reaction Al(CH3CH(CH2)CH3)(CH2CHCH2)* → Al(CH3CH(CH2)CH3)* + CH2CHCH2* on Al/Co-terminated CoAl(110)
functional: r²SCAN+rVV10//rev-vdW-DF2
remark: this method puts whole depositions too far uphill; the slab's lower magnetic state isn't used
reaction energy E_rxn, non-interacting separate adsorbates: -0.19 eV

bulk YF3 in Pnma, etch reaction YF3(s) + HI(g) → YF2I(g) + HF(g)
functional: RPBE//r²SCAN+rVV10
remark: only r2SCAN+rVV10 has a lab check's verdict
overall reaction energy per removed atom: 2.70 eV

amorphous SiO2 film surface with an areal OH density of 4.1/nm², reaction O-[C4H12NSi]* + HfCp(NMe2)3 → O-Hf(C5H5)(NMe2)2* + [C4H12NSi]NMe2 (HfCp(NMe2)3 = (cyclopentadienyl)tris(dimethylamido)hafnium) at a full inhibitor layer of bis(dimethylamino)dimethylsilane (bound by SiMe2(NMe2)2 + H* → SiC4H12N* + C2H7N; 2.1 per nm²), supercell area 1.45 nm², p_gas = 10 Pa
functional: transition-state theory on optB88-vdW//r²SCAN+rVV10
remark: not checked against measurements; an unconfirmed saddle; one patch of a glass that a learned potential made; the slab has a lower form; with estimated vibrations
log10(net TOF / s⁻¹) at 150 °C, without competing reactions: -23.6
log10(net TOF / s⁻¹) at 250 °C, without competing reactions: -20.2
log10(net TOF / s⁻¹) at 350 °C, without competing reactions: -17.8

molybdenite (MoS2) in P63/mmc, hexagonal, O_i
functional: DD-RSH-CAM
remark: a further charge may be stable; a lower state may be missing; this method missed its lab check
single stable charge state of the dopant: 0.00 e